wolframite-type VInO₄ (P2/c), antisite vanadium on the In sublattice by r2SCAN with HSE06 band edges (remark: further charges may be stable) -> (+2/+1) defect level below the bottom of the conduction band 0.82 eV, (+1/0) defect level below the bottom of the conduction band 0.49 eV
Al₃RhTa₂ (P6₃/mmc) by DFT-r2SCAN -> lowest-energy plasmon 19.26 eV, spectral width of the hyperbolic regime 0.00 eV